DFT results

r2SCAN meta-GGA gives Tc on Ga's site in β-Ga2O3 (C2/m) (on the Ga site with 6 O neighbours at a mean 2.00 Å, net spin 2 μB at charge +2 and 3 μB at charge +1) (remark: from an extrapolated curve; such barriers missed their lab check, and real ones can be far lower) a Marcus-theory energy barrier to electron capture, initial charge +2 of 1.14 eV.